First-principles data

- Li2ZnSiO4 (Pc): GGA-PBE volumetric mass density 3.37 g cm⁻³, cohesive energy per atom 4.96 eV atom⁻¹